Simulation summary

With ωB97M-V//r2SCAN+rVV10, we obtain for the reaction O-[C3H9Si]* + HfCp(OMe)3 → O-Hf(C5H5)(OMe)2* + [C3H9Si]OMe (HfCp(OMe)3 = (cyclopentadienyl)trimethoxohafnium) at a full inhibitor layer of (dimethylamino)trimethylsilane (bound by SiMe3(NMe2) + H* → SiC3H9* + C2H7N; 2.5 per nm²) on amorphous HfO2 with 6.7×10¹⁴ OH/cm² (simulation cell cross-section 1.19 nm²) (remark: not checked against measurements; one patch of a glass that a learned potential made) an adsorbed-product state energy with respect to the isolated reactants of -0.29 eV.